First-principles data

Formula & Case & Method & Remark & s-orbital spin population in the atom's PAW sphere [electrons] & Spin-up minus spin-down p occupancy of the atom's PAW sphere [electrons] \\
\hline
InGaZnO$_{4}$ (amorphous, quench rate = 3 K/ps) & O atom (neighbours Ga at 1.81 Å (which has 4 O), Zn at 1.95 Å (4 O), In at 2.19 Å (6 O); H at 2.20 Å; 2.2 Å from the defect) at interstitial H (charge 0; as H on metal; nearest metals Zn at 1.7 Å, Ga at 2.1 Å, Zn at 2.8 Å, Ga at 3.2 Å and In at 3.4 Å) & LAK on r2SCAN geometries & a learned potential made the glass; this form is never the stable one in HSE06 & 0.005 & 0.095 \\